Simulation summary

orthorhombic CaSnSiS4 (space group No. 62) by r2SCAN+rVV10 -> E_compound − E_competing phases 41 meV per atom, cohesive energy per atom 4.42 eV atom⁻¹
imiterite Ag2HgS2 by r2SCAN meta-GGA -> E_compound − E_competing phases 12 meV per atom
orthorhombic LiAuS (space group No. 67) by vdW-DF-cx -> E_compound − E_competing phases 23 meV per atom
B2 TaRu (space group Pm-3m) by r2SCAN meta-GGA -> E_compound − E_competing phases 99 meV per atom, density of states at the Fermi level 1.00 per eV per atom
YNi3Zn2 (space group P6/mmm) by r2SCAN+rVV10 -> E_compound − E_competing phases 15 meV per atom, density of states at the Fermi level 0.51 per eV per atom
trigonal RbTi2N3 (space group No. 164) by r2SCAN meta-GGA -> E_compound − E_competing phases 14 meV per atom
orthorhombic RbNa2Bi (space group No. 59) by r2SCAN+rVV10 -> E_compound − E_competing phases 15 meV per atom
RbNbS3 (space group Cmc21) by r2SCAN+rVV10 -> E_compound − E_competing phases 5 meV per atom
hexagonal lithium calcium borate (space group No. 176) by r2SCAN meta-GGA -> E_compound − E_competing phases 33 meV per atom
Li2Si5O11 (space group C2) by r2SCAN+rVV10 -> E_compound − E_competing phases 29 meV per atom
CsHg2ScCl6 (space group C2/m) by r2SCAN+rVV10 -> E_compound − E_competing phases 54 meV per atom
rhombohedral Li2NiSi (space group No. 166) by r2SCAN meta-GGA -> E_compound − E_competing phases -1 meV per atom, density of states at the Fermi level 0.37 per eV per atom
orthorhombic strontium monouranate (space group No. 65) by r2SCAN meta-GGA -> E_compound − E_competing phases 92 meV per atom
orthorhombic MgTiN2 (space group No. 59) by HSE06 hybrid DFT -> E_compound − E_competing phases 323 meV per atom
cubic HoAgCdZn (space group No. 216) by r2SCAN meta-GGA -> E_compound − E_competing phases 20 meV per atom, density of states at the Fermi level 0.36 per eV per atom
orthorhombic Li3P2 (space group No. 71) by r2SCAN meta-GGA -> E_compound − E_competing phases 43 meV per atom, density of states at the Fermi level 0.21 per eV per atom